[r2SCAN] K3Er2RhS6 (C2/m): bulk modulus = 53 GPa
[r²SCAN+rVV10] Bi31MoAs16S31Cl (No. 6): bulk modulus = 38 GPa
[r2SCAN] Ti3Ge (I-4): bulk modulus = 127 GPa
[r²SCAN+rVV10] InIr3Te2S3 (No. 19): bulk modulus = 149 GPa
[r2SCAN] LaIrIn (No. 62): bulk modulus = 102 GPa
[r²SCAN+rVV10] K3Cu(CN)4 (No. 161): bulk modulus = 22 GPa
[r2SCAN] Li3Ba4CuAs4 (P63/mmc): bulk modulus = 42 GPa
[r2SCAN] ZnGeI4 (Cmcm): bulk modulus = 19 GPa
[PBEsol] Nb15MnC16 (Im-3m): bulk modulus = 313 GPa
[r²SCAN+U] CrBO3 (Pnma): bulk modulus = 203 GPa
[r2SCAN] RhGeTe (No. 61): bulk modulus = 119 GPa
[LDA] ThNiRhAl2 (No. 129): bulk modulus = 142 GPa
[r²SCAN+U] NiAl4GeO9 (No. 2): bulk modulus = 244 GPa
[r2SCAN] Cu6Au3Si (C2/m): bulk modulus = 159 GPa
[r²SCAN+U] CuFe5O9 (No. 2): bulk modulus = 212 GPa
[LDA] Th3As4 (No. 220): bulk modulus = 112 GPa
[r2SCAN] Sr2ScAlO5 (No. 46): bulk modulus = 121 GPa
[r2SCAN] Y2Ni3Ga (No. 194): bulk modulus = 116 GPa
[r²SCAN+rVV10] Lu8Hf3Se18 (C2): bulk modulus = 37 GPa
[r2SCAN] Na7EuBe8SiO4(AsO4)7 (No. 1): bulk modulus = 68 GPa
[r2SCAN] SrZrVGeO (No. 129): bulk modulus = 121 GPa
[r2SCAN] La3YSe6 (No. 206): bulk modulus = 50 GPa
[PBEsol] SrIrSi4 (Pmma): bulk modulus = 96 GPa
[r2SCAN] Ti3Al2Bi (No. 129): bulk modulus = 53 GPa
[r²SCAN+rVV10] K3ScBr6 (No. 14): bulk modulus = 17 GPa
[r²SCAN+rVV10] SrOsSi (No. 129): bulk modulus = 34 GPa
[r²SCAN+rVV10] InMo3SeS2 (No. 6): bulk modulus = 46 GPa
[r2SCAN] K2Ra2BaO4 (No. 8): bulk modulus = 36 GPa
[r2SCAN] HfTaN2 (No. 123): bulk modulus = 315 GPa
[r2SCAN] LiPaO3 (No. 63): bulk modulus = 134 GPa
[r2SCAN] NaIrO3 (No. 148): bulk modulus = 91 GPa
[r²SCAN+rVV10] Zn2Al3Sb3Te2 (No. 36): bulk modulus = 54 GPa